Within r2SCAN, PmMg12Cd2SnBi9 (space group P-1, triclinic) (spin polarization neglected) is found to have a volume per atom of 30.9 Å^3/atom.
FeOsCl8 (space group P2/c) was studied in r2SCAN, where its r²SCAN-calculated μ_0M_s equals 0.00 T.